Simulation summary

* SrCaGa₄O₈ [Imm2], neutral Sr on the Ga site (SrGa), 28-atom supercell, referenced to the pure elements: PBEsol E_f 1.52 eV
* ordered W₀.₅Mo₀.₅Ge₂ [Cmmm], neutral Ge vacancy (VGe) (next to 5 Ge, 3 Mo and 2 W), 36-atom supercell, referenced to the pure elements: BLYP (remark: doubtful: it includes the strain energy of another functional's geometry) E_f -0.08 eV
* FrCu₃S₂ [P3̄m1], neutral S self-interstitial (Sᵢ), 36-atom supercell, referenced to the pure elements: PET-MAD-S 1.6+D3(BJ) (machine-learned potential) (remark: doubtful: it relaxed to a cell whose proportions differ from the given one's by over 8%) E_f 0.17 eV
* WMo5N3 [P3m1], neutral Mo-on-W antisite, 36-atom cell, from the pure elements: r²SCAN+SOC E_f -0.28 eV
* Sn₅Ge₉ [Cm], neutral Sn vacancy (VSn) (site 2 of 5), 42-atom simulation cell, Ge-rich chemical potentials: r2SCAN E_f 2.79 eV
* Y₂Co₂Ga [P4/mbm], neutral Ga on the Co site (GaCo), 30-atom supercell, referenced to the pure elements: r²SCAN+rVV10 E_f -0.88 eV
* ordered GaP₀.₅As₀.₅ [P2₁/m], neutral Ga vacancy (VGa) (next to 1 As, 1 Ga and 2 P), 32-atom supercell, referenced to the pure elements: r²SCAN+D3(BJ)-ATM+SOC (remark: doubtful: it includes the strain energy of another functional's geometry) E_f 2.88 eV
* Ti₃Ru₂Sn₃ [P6̄2m], neutral Ru on the Ti site (RuTi), 24-atom supercell, referenced to the pure elements: r²SCAN+SOC E_f 1.81 eV
* SnGe₂N₄ [I4̄2d], neutral Sn on the Ge site (SnGe), 28-atom supercell, referenced to the pure elements: r2SCAN E_f 0.94 eV
* ordered AlP₀.₇₅As₀.₂₅ [Amm2], neutral P vacancy (VP) (site 2 of 4), 32-atom supercell, referenced to the pure elements: r2SCAN E_f 4.71 eV
* LaRu₂Sb₂ [P4/nmm], neutral Ru vacancy (VRu) (5-fold site), 30-atom supercell, referenced to the pure elements: optB88-vdW (remark: doubtful: it includes the strain energy of another functional's geometry) E_f -0.03 eV
* BaMnO3 [R3m], neutral O vacancy (site 1 of 3), 30-atom cell, from the pure elements: PBEsol E_f 3.59 eV
* Al7P3As4 [P1], neutral As-on-P antisite (site 3 of 3), 28-atom cell, from the pure elements: PBEsol E_f 0.30 eV
* CaSb2S4 [P1], neutral S interstitial, 28-atom cell, from the pure elements: PBEsol E_f 0.41 eV
* Pb3SnS4 [R-3m], neutral Sn vacancy, 32-atom cell, from the pure elements: r2SCAN E_f 1.50 eV
* TiMnFe₄ [F4̄3m], neutral Fe vacancy (VFe), 24-atom supercell, referenced to the pure elements: PBEsol (remark: doubtful) E_f 2.35 eV
* HfVBr₆ [P3̄1m], neutral Hf self-interstitial (Hfᵢ), 24-atom supercell, referenced to the pure elements: MS0 (remark: doubtful: it includes the strain energy of another functional's geometry) E_f 2.61 eV
* Zr₄NbC₅ [R3̄m], neutral C vacancy (VC) (site 2 of 3), 30-atom supercell, referenced to the pure elements: r²SCAN+D3(BJ) E_f 1.30 eV
* Nb₃W₄ [R3̄m], neutral Nb on the W site (NbW) (next to 4 Nb and 4 W), 28-atom simulation cell, W-rich chemical potentials: r2SCAN E_f 0.29 eV
* WMo₃Se₅Te₃ [Pm], neutral Se vacancy (VSe) (site 3 of 5), 24-atom supercell, referenced to the pure elements: HSE06 (remark: doubtful: it includes the strain energy of another functional's geometry) E_f 3.35 eV
* Ga2NAs [Cm], neutral Ga vacancy (next to 2 N), 32-atom cell, from the pure elements: SG4 (remark: doubtful: it includes the strain energy of another functional's geometry) E_f 1.32 eV
* Ge3Si [Pm], neutral Si vacancy (site 3 of 4), 64-atom cell, Si-rich: PBEsol (remark: doubtful) E_f 1.98 eV
* IrRh₄Al₅ [P4/mmm], neutral Al vacancy (VAl) (site 3 of 3), 40-atom supercell, referenced to the pure elements: r²SCAN+SOC (remark: doubtful: it includes the strain energy of another functional's geometry) E_f 2.38 eV
* Cu₅Zn₆ [Immm], neutral Zn vacancy (VZn) (11-fold site), 33-atom simulation cell, Cu-rich chemical potentials: PET-OMat-S (machine-learned potential) E_f 1.06 eV
* Ta₂Pd₉Ni [P4/mmm], neutral Ni on the Ta site (NiTa), 48-atom supercell, referenced to the pure elements: r2SCAN E_f 1.63 eV
* La2Pt6Pd2P [Cm], neutral Pt vacancy (6-fold site), 33-atom cell, from the pure elements: PET-OMat-S (machine-learned potential) E_f 1.13 eV
* CaMgSc₄O₈ [R3m], neutral Sc vacancy (VSc) (6-fold site), 28-atom supercell, referenced to the pure elements: r²SCAN+D3(BJ) E_f 13.48 eV
* Ti7Co3 [P63mc], neutral H interstitial, 40-atom cell, Ti-rich: LDA (remark: doubtful: it includes the strain energy of another functional's geometry) E_f -0.67 eV
* ScRhCu₄ [F4̄3m], neutral Sc on the Cu site (ScCu), 24-atom supercell, referenced to the pure elements: r2SCAN E_f 0.08 eV
* famatinite-type In₀.₂₅Ga₀.₇₅P, neutral In vacancy (VIn), 32-atom supercell, referenced to the pure elements: HSE06 (remark: doubtful: it includes the strain energy of another functional's geometry) E_f 4.89 eV
* Ga₂AlSb₃ [Cm], neutral Ga vacancy (VGa), 36-atom supercell, referenced to the pure elements: PBEsol (remark: doubtful) E_f 1.97 eV
* Zr₂TaNbN₄ [P3m1], neutral B in an interstitial position (Bᵢ), 32-atom supercell, referenced to the pure elements: r²SCAN-L (remark: doubtful: it includes the strain energy of another functional's geometry) E_f 4.11 eV